Calculated properties

## bare Re(0001), recoil ejection of Re from the surface, kick along the outward normal to the Re atom, which has 9 Re-Re bonds to the surface and is outermost, 0.79 nm² cell at 0 K
r2SCAN molecular dynamics results
remark: not checked against measurements
outward kinetic energy of the emitted rhenium atom far from the surface, estimated for a recoil of 11.34 eV: 0.51 eV
outward kinetic energy of the emitted rhenium atom far from the surface, estimated for a recoil of 14.88 eV: 4.08 eV